First-principles data

| crystal | space group | method | remark | magnetization M [μB per atom] |
|---|---|---|---|---|
| K4BaS3 | P63/mmc | r2SCAN+rVV10 | - | 0.00 |
| AlNaS2 | #33 | r2SCANh | - | 0.00 |
| Al3AgNi2Sc3 | #189 | DFT-r2SCAN | - | 0.00 |
| LuNaSe2 | #164 | r2SCAN+rVV10 | - | 0.00 |
| ScZrMn4 | P-3m1 | DFT-r2SCAN | - | 0.00 |
| Fe2CuNa2O6 | #1 | DFT-r2SCAN | - | 0.00 |
| NaLiV2Cl6 | P312 | DFT-PBE | - | 0.00 |
| BeW2GdB5 | #194 | DFT-r2SCAN | the magnetic order is undecided | 0.00 |
| Al2BaTeSe3 | #39 | HSEsol | - | 0.00 |
| Ni3Zn | P63/mmc | DFT-r2SCAN | - | 0.38 |
| Zn2P2Se6 | #148 | r2SCAN+rVV10 | - | 0.00 |
| Mg2SrP2 | #139 | DFT-r2SCAN | - | 0.00 |